rhombohedral Li2HCl (R-3m, no. 166), (11-20)-oriented surface, slab thickness = 8.3 Å | PW91 | electron affinity: 1.7 eV
monoclinic ordered Hf0.5Ti0.5O2 (P2/c, no. 13), (001)-oriented surface, slab thickness = 10.1 Å | DFT (PBE) | electron affinity: 3.8 eV